[r²SCAN] ThNiAs [#109]: interband ε2 (3 eV) = 12, interband ε2 (5 eV) = 8.6
[r²SCAN+U] KMnGa2(PO4)3·2H2O [C2/c]: net moment = 0.20 μB per atom
[r²SCAN] CaIn₅O₈ [#216]: field gradient Vzz (Ca) = 0.00 ×10²¹ V/m²
[r²SCAN+rVV10] Gd₇CoI₁₂ [#1]: magnetisation = 0.34 T